Simulation summary

Compound & Symmetry & System & Method & Binding energy relative to the valence band maximum [eV] & Binding energy shift ΔEB [eV] & ΔBE (initial-state contribution) [eV] & Screening correction to the initial-state core-level shift [eV] \\
\hline
Ge4TeSe3 & R3m & Ge 3d core level, reference: germanium, in space group 227 & DFT (r2SCAN) & 30.06 & 0.70 & 0.63 & 0.07 \\